Compound & Space group & System & Method & Remark & Result & observed \\
\hline
GdCoGa$_5$ intermetallic & P4/mmm & (112) facet & r2SCAN meta-GGA & - & work function φ 4.2 eV & - \\
TiV$_5$ intermetallic & P$\bar{1}$ & (112) facet & r2SCAN meta-GGA & - & surface formation energy 2.3 J/m^2 & - \\
ScHf$_5$N$_6$ (scandium hafnium nitride) & C2/m & (131) facet & r2SCAN meta-GGA & - & work function φ 2.0 eV & - \\
MgHfN$_2$ (magnesium hafnium nitride) & I4$_1$/amd & - & r2SCAN meta-GGA & - & mean atomic volume 11 Å3/atom & - \\
AgAu intermetallic & R$\bar{3}$m & (10$\bar{1}$1) facet & r2SCAN meta-GGA & - & work function φ 4.7 eV & - \\
Mg$_2$ZnO$_3$ (magnesium zinc oxide) & Immm & - & r2SCAN meta-GGA & - & calculated band-gap energy 3.6 eV & - \\
LaMg2Ni9 & R-3m & - & r2SCAN meta-GGA & - & ΔE$_f$ -0.2 eV/atom & - \\
V6O13 & C2 & - & HSE06 hybrid DFT & - & calculated direct gap E$_g$^dir 2.11 eV; density ρ 3.92 g cm⁻³; formation energy ΔE$_{cp}$ relative to the most competing phases 16 meV per atom & V6O13 (monoclinic, C2/m): density 3.9 g/cm³ \\
BaMgSbF & P4/nmm & - & G0W0 with the Wannier-Mott model (from r2SCAN) & with the binding by the Wannier-Mott model & calculated G0W0+BSE optical gap 2.18 eV; lowest direct exciton energy (G0W0+BSE) 2.18 eV & - \\
KNaZn3O4 & Cm & - & AFQMC on cohesion (with the RPA's size correction) & - & E$_{coh}$ (AFQMC) 3.53 eV/atom; relative correlation contribution to the cohesive energy 42 % & - \\
MgCdGe$_2$P$_4$ & I$\bar{4}$ & - & r2SCAN meta-GGA & - & shear modulus G 37 GPa; Young modulus 95 GPa & - \\
MnRuSn$_4$ intermetallic & I422 & - & r2SCAN meta-GGA & - & bulk modulus B$_0$ 97 GPa & - \\